Formula & System & Functional & Remark & Result \\
\hline
N at the (10-13)[1-210] symmetric tilt grain boundary in hcp Ru & interstitial, 1.5 solute atoms per nm² & r2SCAN + Landauer transport & this method missed its lab check on pure metals' clean boundaries; may not be converged & change in specific resistance relative to the clean grain boundary 0.041 fΩ m²; area-normalized resistance 0.360 fΩ m²; electron reflection coefficient R (mean) 38.8 %; Landauer conductance per unit area 1.079 ×10¹⁵ S/m² \\
gas-phase reaction ZrCp2Cl2 + H2O → ZrCp2Cl(OH) + HCl & - & PBE0-D3(BJ) & - & imaginary frequency of the transition state (absolute value) 86 1/cm; O-H distance of the breaking bond at the TS 1.078 Å; Zr-Cl distance of the breaking bond at the TS 3.569 Å; length of the incipient Cl-H bond at the first-order saddle point 1.709 Å; length of the incipient Zr-O bond at the first-order saddle point 2.177 Å \\